Calculated properties

## interstitial oxygen near the interface between amorphous Al₂O₃ and the underlying amorphous In₃GaZn₂O₈, located 3.4 Å from interface 2 within a-In₃GaZn₂O₈, at q = 0 bonded to 1 In + 1 O + 1 Zn, at q = -2 bonded to 1 In + 2 Zn
HISS results
remark: one site in one model; a metastable level in HSE06; the glass itself may hold the carrier; the same calculation in HSE06 missed its lab check
(0/-1) charge transition level above the VBM of amorphous In₃GaZn₂O₈: 2.47 eV

## N_O-H complex near the a-HfO₂/a-In₃GaZn₂O₈ interface, at a depth of 2.6 Å in amorphous In₃GaZn₂O₈ from interface 1
r2SCAN results
remark: one site in one model; a metastable level in HSE06; the glass itself may hold the carrier; the passivant doesn't stay bonded at the defect; a nearby site is lower; a lower state of another sort isn't counted; includes a wider rearrangement of the stack; the same calculation in HSE06 missed its lab check
(+5/+4) charge transition level above the VBM of amorphous In₃GaZn₂O₈: 1.04 eV